Computed values

formula & symmetry & functional & remark & result \\
\hline
Ba$_5$Hf$_3$C$_2$O$_{10}$ & Pmma, #51 & r²SCAN & - & shear modulus 46 GPa; Young's modulus 119 GPa \\
TmBiS$_3$ & P2$_1$3, #198 & r²SCAN+rVV10 & 4f moments left out & net moment 0.0 μB/atom \\